At the r²SCAN level, monoclinic Mg<sub>3</sub>ZnGa<sub>3</sub> [C2/m] shows a heat of formation of -0.14 eV/atom.